Computed values

At the r²SCAN+rVV10 level, Y5PTe4 (I4/mmm) shows an Y 4d contribution to N(EF) in states per eV per Y atom of 0.66, a P 3p contribution to N(EF) in states per eV per P atom of 0.053, a Te 5s contribution to N(EF) in states per eV per Te atom of 0.006 and a Te 5p contribution to N(EF) in states per eV per Te atom of 0.086.

At the r²SCAN+rVV10 level, AcCs3Sb2O6 (P-3m1) shows a me* of 1.40 m0.

According to r²SCAN+rVV10 shifted to the HSE06 gap, ZrPu2K2Se6 (C2/m) has a RI (long-wavelength limit) of 2.37, a high-frequency relative permittivity of 5.63, an index of refraction at 589 nm of 2.65, a long-wavelength Δn of 0.364, a Δn at 589 nm of 0.660 and a direct absorption edge (α = 1 μm⁻¹) of 2.30 eV.

At the r²SCAN+rVV10 level, TaSnTe2 (P6_3/mmc) shows an average volume per atom of 28.0 Å³/atom.

At the r²SCAN+U level, CsCo(SO4)2 (P-1) shows a B/G of 1.40, a longitudinal elastic wave velocity (vl) of 4.09 km/s, a vt of 2.48 km/s, an average sound velocity of 2.74 km/s, a ΘD of 329 K and a κL,min of 0.82 W m-1 K-1.

At the r²SCAN level, Co5Al3 (Cmmm) shows a CIELAB lightness L* of 76, a CIELAB a* (+ red, − green) of 5, a colour coordinate b* of 4 and a chroma C* of 7.

According to r²SCAN, AuAgY3 (Cmcm) has a normalized volume derivative of the magnetic moment, (V/M)(dM/dV) of -0.38 and a B of 68.2 GPa.

According to r²SCAN, Sn3GaAu4Sr2 (P-4m2) has an average Bader volume of Sr of 20.1 Å3, an average Bader volume of Au of 27.9 Å3, an average Bader volume of Ga of 19.1 Å3 and an average Bader volume of Sn of 23.7 Å3.

According to r²SCAN+U+rVV10, MnAg2Br5 (Cm) has a Mn–Br nearest-neighbor distance of 2.58 angstrom and an Ag–Br nearest-neighbor distance of 2.63 angstrom.

At the r²SCAN level, Rb2AgGaF6 (Fm-3m) shows an energy separation between the two highest valence bands of 0.00 eV.

At the r²SCAN level, MoV3B4 (Pmm2) shows a second-order elastic constant C11 of 638 GPa, a second-order elastic constant C12 of 159 GPa, a second-order elastic constant C13 of 114 GPa, a second-order elastic constant C22 of 539 GPa, a second-order elastic constant C23 of 159 GPa and a second-order elastic constant C33 of 642 GPa.

At the r²SCAN level, RhCaGe2 (Immm) shows a Rh-site Vzz of -6.78 ×10²¹ V/m² and a η of the EFG at Rh of 0.36.

At the r²SCAN level, SrRhCuAs2 (I-4m2) shows a Re(ε) at 633 nm of -4.8 and an ε2 at 633 nm of 8.4.

According to r²SCAN, RhYP (P-6m2) has an average Bader volume of Y of 14.6 Å3, an average Bader volume of Rh of 21.0 Å3 and an average Bader volume of P of 20.0 Å3.

At the r²SCAN+rVV10 level, C19H15F3N2 (P-1) shows an effective electron mass at 19° to the [1−10] direction of 5.4 m0, an effective electron mass at 13° to the [110] direction of 7.4 m0 and an electron effective mass at 12° from the normal to the ab plane of 14 m0.

According to r²SCAN+rVV10, rock-salt ScSb (Fm-3m) has an ε2 at 3 eV excluding the intraband (Drude) term of 14 and an ε2 at 5 eV excluding the intraband (Drude) term of 6.8.

According to r²SCAN, GaLa8Ge2 (C2/m) has a free-carrier plasma frequency of 2.05 eV, a √⟨v_F²⟩ of 2.40 ×10⁵ m/s, an interconnect figure of merit ρλ of 30.2 ×10⁻¹⁶ Ω m², a plasma frequency along the direction where it is lowest of 1.83 eV, a maximum plasma energy ħω_p of 2.21 eV and a ρλ along the most favorable axis of 26.7 ×10⁻¹⁶ Ω m².

According to HSE, PaMg2Rb3O6 (C2/m) has a calculated Eg (direct) of 5.16 eV, a calculated electronic band gap Eg with SOC included of 4.85 eV and a calculated minimum direct band gap with spin-orbit coupling of 4.99 eV.

At the r²SCAN+rVV10 level, Ti2NpK3Te6 (C2/m) shows an electron DOS effective mass of 1.1 m0, a conduction-band effective DOS at 300 K of 2.7e+19 cm⁻³, an E(next same-spin CB) − E(lowest CB) of 0.14 eV, an absolute energy difference between the majority- and minority-spin conduction band edges of 0.59 eV, a hole effective mass mp* of 1.3 m0 and a mh* (DOS) of 2.3 m0.

At the r²SCAN level, In2AuAg6 (C2/m) shows a Bader partial charge averaged over Ag sites of -0.08 e, a Bader partial charge averaged over Au sites of -0.62 e and a Bader partial charge averaged over In sites of 0.54 e.

According to r²SCAN, Sn4Ag4Sc3 (Immm) has an ε2 at 0.5 eV excluding the intraband (Drude) term of 34, an ε2 at 0.75 eV excluding the intraband (Drude) term of 23, an ε2 at 1 eV excluding the intraband (Drude) term of 21, an ε2 at 1.25 eV excluding the intraband (Drude) term of 20, an ε2 at 1.5 eV excluding the intraband (Drude) term of 24 and an ε2 at 2 eV excluding the intraband (Drude) term of 23.

At the r²SCAN level, BaInGa2Sn (Imm2) shows an ε2 at 0.5 eV excluding the intraband (Drude) term of 51, an ε2 at 0.75 eV excluding the intraband (Drude) term of 39, an ε2 at 1 eV excluding the intraband (Drude) term of 26, an ε2 at 1.25 eV excluding the intraband (Drude) term of 26, an ε2 at 1.5 eV excluding the intraband (Drude) term of 25 and an ε2 at 2 eV excluding the intraband (Drude) term of 28.

According to r²SCAN, Cu2PtPd8 (C2/m) has a calculated band gap of 0.00 eV.

According to r²SCAN, AuAg5 (P-62m) has an electronic density of states N(EF) with SO coupling of 0.27 per eV per atom.

At the r²SCAN level, ZnMnGa4S8 (C2) shows a hole effective mass along b of 3.1 m0, a hole mass 7° off [101] of 3.8 m0 and a hole mass 7° off [10−1] of 7.6 m0.

At the r²SCAN level, GaCuPtCo (F-43m) shows a DOS at EF of 0.32 per eV per atom.

At the r²SCAN level, InPt2Ca2 (Immm) shows an ε2 at 3 eV excluding the intraband (Drude) term of 9.5 and an ε2 at 5 eV excluding the intraband (Drude) term of 5.4.

At the r²SCAN level, A15 AlV3 shows a ΔEf of -0.18 eV atom⁻¹.

At the r²SCAN+rVV10 level, Y6Te2S (C2/m) shows an Y–S nearest-neighbor distance of 2.69 angstrom and an Y–Te nearest-neighbor distance of 3.12 angstrom.

According to r²SCAN, Au5AgNb4 (P4/mmm) has a R at λ = 450 nm of 50 %, a R at λ = 550 nm of 61 %, a R at λ = 633 nm of 64 % and a R at λ = 650 nm of 65 %.

At the r²SCAN+rVV10 level, AuBa5P (P2_1/m) shows a DOS spin polarization at EF of -61 %.

At the r²SCAN+rVV10 shifted to the HSE06 gap level, TiHfS4 (C2/m) shows a RI (long-wavelength limit) of 3.20, a high-frequency relative permittivity of 10.2, an index of refraction at 589 nm of 3.99, a long-wavelength Δn of 0.584, a Δn at 589 nm of 0.991 and a direct absorption edge (α = 1 μm⁻¹) of 1.25 eV.